monoclinic Ca5In (space group C2/m, no. 12) by DFT-r2SCAN => density 2.325 g/cm³, mean distance to the nearest neighbour 3.416 Å, lattice constant a 13.56 Å, lattice constant b 4.176 Å, lattice constant c 8.388 Å, β of the conventional cell 108.6 °
tetragonal Hf3Ta2C3N2 (space group I4/mmm, no. 139) by N12 => density of states within about 0.2 eV of the Fermi level 0.300 states/eV per atom
hexagonal Pt2SnSi2 (space group P6_3/mmc, no. 194) by DFT-HSE06 => calculated band gap 0.00 eV
trigonal indium(I) selenide (space group P-3m1, no. 164) by DFT-PBEsol => elastic constant C33 61.83 GPa, elastic constant C44 26.74 GPa, Poisson's ratio (Hill average) 0.299, longitudinal speed of sound in a polycrystal 3.020 km/s, transverse speed of sound in a polycrystal 1.618 km/s, elastic Debye temperature 181.0 K